| crystal | space group | system | experiment | theory | remark | result |
|---|---|---|---|---|---|---|
| Al$_{3}$NPAs | P3m1, trigonal | (11$\bar{2}$0)-oriented surface, d$_{slab}$ = 7.3 Å | - | DFT (PBE) | doubtful: it includes the strain energy of another functional's geometry | E$_{surf}$ 0.37 J/m² |
| tantala (Ta$_{2}$O$_{5}$) | Cmmm, orthorhombic | (010)-oriented surface, d$_{slab}$ = 19.4 Å | Ta2O5 (phase not stated): electron affinity = 3.3 eV | PBE0@PBE | - | EA 3.71 eV |
| CSi$_{3}$ | R3m, rhombohedral | (11$\bar{2}$0)-oriented surface, d$_{slab}$ = 6.8 Å | - | DFT (PBEsol) | - | density of states within about 0.2 eV of the Fermi energy 0.334 states/eV per atom |
| ordered Hg$_{0.5}$Zn$_{0.5}$S | Cm, monoclinic | neutral antisite mercury on the zinc sublattice (HgZn) (site 1 of 3), relative to the pure elements, supercell of 36 atoms | - | PBE+D3(BJ) | doubtful: it includes the strain energy of another functional's geometry | ΔE$_{f}$ 1.21 eV |
| IrSbS | Pmn21 | (100) surface, 5.8 Å film | - | revPBE | - | workfunction 4.61 eV |
| hcp palladium | P6$_{3}$/mmc, hexagonal | (10$\bar{1}$0)-oriented surface, d$_{slab}$ = 9.4 Å | - | DFT (PBEsol) | doubtful: the cells may differ in a second way, such as a distortion that only some of them made, so their differences needn't come from the stated change | average distance from each atom to its closest neighbor 2.659 Å; film thickness (nucleus to nucleus) 6.965 Å; shortest interatomic distance 2.659 Å |
| hafnium indium carbide MAX phase | P6$_{3}$/mmc, hexagonal | neutral carbon interstitial (C$_{i}$), relative to the pure elements, supercell of 32 atoms | - | DFT (r2SCAN) | - | ΔE$_{f}$ 2.65 eV |
| MgSnBi2 intermetallic | R3m, No. 160 | - | - | BLYP | - | density of states within about 0.4 eV of the Fermi energy 0.317 states/eV per atom |